First-principles data

| Compound | Space group | Case | Theory | Remark | Formation energy [eV] |
|---|---|---|---|---|---|
| YScSb2 | P-3m1 | neutral Sb interstitial, 36-atom cell, from the pure elements | r2SCAN | - | 2.61 |
| La₂PdCuGe₂ (lanthanum palladium copper germanide) | P6̄m2 | neutral vacancy on the copper sublattice, 24-atom host supercell, chemical potentials taken from the elemental phases | rev-vdW-DF2 | doubtful: it includes the strain energy of another functional's geometry | 1.02 |
| Ta₄Nb₃VC₈ (tantalum niobium vanadium carbide) | P2/m | neutral interstitial oxygen atom, 32-atom host supercell, chemical potentials taken from the elemental phases | HSE06 | doubtful: it includes the strain energy of another functional's geometry | 2.20 |
| Sr₂IrPdO₆ (strontium iridium palladium oxide) | P1̄ | neutral interstitial lithium atom, 30-atom host supercell, chemical potentials taken from the elemental phases | PET-OMat-S (machine-learned potential) | - | -2.64 |